Computed values

tetragonal In2GeF4 (I4/mmm) by rVV10 → theoretical minimum direct energy gap 2.020 eV
Mg2NiSi (P63/mmc) by HISS → theoretical band gap 0.0 eV
zinc-blende GaSb (F-43m), +3% biaxial strain parallel to (110) by DFT (LDA) → strain energy 17.56 meV per atom, half-trace of the in-plane stress tensor (compression negative) 3.272 GPa
hexagonal MoNb2N3 (P6_3/mmc) by SCAN → density of electronic states g(E) within roughly 0.4 eV on either side of the Fermi level 0.355 states/eV per atom